When a (100)-oriented ordered In0.5Ga0.5P surface (space group Pmn21) (8.0 Å film) is calculated with PBE+D3(BJ) (remark: doubtful: it includes the strain energy of another functional's geometry), the surface energy is 0.9 J/m². We ran WC on a (010)-oriented ordered Zr0.5Ti0.5O2 surface (space group P21/m) (7.2 Å film) (remark: doubtful: it includes the strain energy of another functional's geometry) and found that its surface energy is 0.9 J/m². When a (10-10)-oriented WZ AlAs surface (10.5 Å film) is calculated with DFT-PBE, the surface energy is 0.6 J/m². When a (001)-oriented Bi2ZnO6 surface (space group P42/mnm) (14.9 Å film) is calculated with PET-OMat-S (machine-learned potential), the surface energy is 1.5 J/m². We ran PBE+D3(BJ) on a (11-20)-oriented ordered Sn0.5Si0.5C surface (space group P3m1) (8.4 Å film) (remark: doubtful: it includes the strain energy of another functional's geometry) and found that its surface energy is 2.0 J/m². When a (11-20)-oriented AlGa2Sb3 surface (space group P3m1) (4.4 Å film) is calculated with DFT-PBEsol (remark: doubtful: it includes the strain energy of another functional's geometry), the surface energy is 0.5 J/m². We ran DFT (LDA) on a (010)-oriented ordered RbCsSe1.5S1.5 surface (space group Cm) (8.0 Å film) (remark: doubtful: it includes the strain energy of another functional's geometry) and found that its surface energy is 0.3 J/m². When the (11-20) surface of AuAg6 (space group R-3) (3.8 Å film) is calculated with DFT-PBE (remark: doubtful: it includes the strain energy of another functional's geometry), the surface energy is 0.8 J/m². We ran vdW-DF on a (100)-oriented Cu2SrSb2 surface (space group P4/nmm) (6.9 Å film) and found that its surface energy is 0.6 J/m². When the (11-20) surface of PtAg3Cu4 (space group R3m) (5.4 Å film) is calculated with PET-OMat-S (machine-learned potential), the surface energy is 1.2 J/m². We ran PBE+D3(BJ) on the (010) surface of Cd3HgZnTe5 (space group Cm) (4.5 Å film) (remark: doubtful: it includes the strain energy of another functional's geometry) and found that its surface energy is 0.3 J/m². We ran DFT-r2SCAN on the (100) surface of Li3In (space group I4/mmm) (4.2 Å film) (remark: doubtful: it includes the strain energy of another functional's geometry) and found that its surface energy is 0.6 J/m².